Task: estimate the PBEsol result for Y8AsPS4 (Amm2).
Answer: enthalpy of formation -1.67 eV per atom

Task: estimate the r2SCAN result for Ti2NbNi3Cu3Al3 (Imm2, no. 44) (P = 5 GPa).
Answer: a-axis length 4.151 Å, lattice parameter b 12.46 Å, c 5.911 Å, mass per unit volume 6.911 g cm⁻³, mean NN distance 2.517 Å and min. Ti–1NN distance 2.515 Å

Task: estimate the r2SCAN+rVV10 result for PtSe5SF2 (P1, no. 1).
Answer: hole effective mass (harmonic mean over directions) 0.922 mₑ

Q: What does DD-PBE0 give for Na3ScF6 (sodium hexafluoroscandate) (Fm-3m, no. 225)?
A: The computed Eg (direct) is 11.42 eV and the median optical excitation energy is 17.54 eV.

Task: estimate the HSE06 result for TaTi3P2 (I4mm, no. 107).
Answer: GH 104.0 GPa, aggregate Young's modulus Y (VRH) 263.9 GPa, C11 279.8 GPa, C12 153.4 GPa, C13 114.7 GPa and C33 391.0 GPa

Task: estimate the MACE-MPA-0 (machine-learned potential) result for GdIn4 (P2_1/m, no. 11).
Answer: cell volume per atom 25.9 Å³/atom

Q: What does PBEsol give for MnMoIr6 (P-6m2, no. 187) (parallel spin alignment)?
A: The cell volume per atom is 13.9 Å³/atom.

Q: What does EAM (force field) give for γ-titanium aluminide (P4/mmm, no. 123)?
A: The frequency of the lowest Γ-point optical mode (negative values denote imaginary frequencies) is 161.1 cm-1.

Task: estimate the LDA result for WTiMo2Te8 (Imm2, no. 44).
Answer: DOS near EF (about ±0.4 eV) 0.449 states/eV per atom

Task: estimate the PBEsol result for Sr4CaZn (P4/mmm) (-2.4% biaxial strain in the (001) plane).
Answer: cell volume per atom 40.5 Å³/atom

Task: estimate the PET-OMat-S+D3(BJ) (machine-learned potential) result for C26H10N4 (P-1, no. 2) (P = 2 GPa).
Answer: frequency of the lowest Γ-point optical mode (negative values denote imaginary frequencies) 63.00 cm-1

Task: estimate the SG4 result for K2AuCuSe2 (C2/m, no. 12).
Answer: shear sound speed (polycrystalline) 1.238 km s⁻¹ and θD from elastic constants 130.9 K